| Formula | Space group | System | Method | Theoretical bandgap [eV] | measured |
|---|---|---|---|---|---|
| Heusler MnRh2Si | - | - | r2SCAN meta-GGA | 0.00 | - |
| La2BiTe | Pmmn | - | HSEsol | 0.00 | - |
| MnSe2 (manganese diselenide) | P-3m1 | - | r2SCAN-L | 0.00 | - |
| Lu3O4Br | P4/mmm | - | DFT (PBEsol) | 0.82 | - |
| In7N3Sb2As2 | P1 | P = 0.5 GPa | HSE06 hybrid DFT | 0.00 | - |
| Ti2TaNbCo12 | P4/mmm | - | r2SCAN+rVV10 | 0.00 | - |
| MgZnSe2 | Pmn2_1 | - | HSE06 hybrid DFT | 2.92 | - |
| Au2Ag6Bi | Immm | P = 1.5 GPa | AM05 | 0.00 | - |
| Ge3Bi2Te6 | R3m | at 0.5 GPa | rev-vdW-DF2 | 0.00 | Ge3Bi2Te6 (R-3m) at ambient pressure: band gap = 0.24 eV (0 K) |
| Ge5Si10C | P3m1 | -1% (0001) biaxial strain | GFN1-xTB (tight binding) | 0.00 | - |
| BaPdPt2O6 | Cmmm | cell parameters taken from SrPdPt2O6 | SCAN+rVV10 | 0.00 | - |
| C16H6N4O4 | P2_1 | - | rVV10 | 1.29 | - |